F-exchanged α-quartz SiO2(0001) (9.7 geminal silanols per nm², 6.3 OH→F exchanges per nm²), one impact of a neutral 25 eV Ar atom, normal incidence, impact line 0.42 Å from a top F atom and 1.70 Å from a H atom 0.1 Å below the top, slab at 0 K by r2SCAN molecular dynamics (remark: the total energy wasn't well conserved; one trajectory, not a mean) => largest recoil energy imparted to any one silicon atom of the target 4.43 eV, largest recoil energy imparted to any one oxygen atom of the target 4.27 eV, largest recoil energy imparted to any one hydrogen atom of the target 0.27 eV, largest recoil energy imparted to any one fluorine atom of the target 9.96 eV